DFT results

Crystal; Space group; System; Theory; Remark; Result
MoCoSi(110) surface; F-43m; film 7.8 angstroms in thickness; DFT (PBEsol); -; ionization potential 4.9 eV
ordered CdS0.5Se0.5; R-3m; -; DFT (PBEsol); doubtful; density of states within about 0.4 eV of the Fermi level 0.141 states/eV per atom
Ga3AlP2As2; P1; Pb substituting for Al, 1 in 4; DFT (LDA); doubtful: it includes the strain energy of another functional's geometry; substitution energy 2.5 eV
GeSiO4; C2; -; hybrid DFT (HSE06); -; "theoretical widest gap near the Fermi level 5.633 eV; theoretical gap between filled and empty levels 5.633 eV"